formula  symmetry  method  result
NaBaMgGaSe2S2  P-4  DFT (r2SCAN)  energy of formation -1.53 eV/atom
tetragonal MnOsAl4  P4/mmm  DFT (r2SCAN)  bulk modulus 152 GPa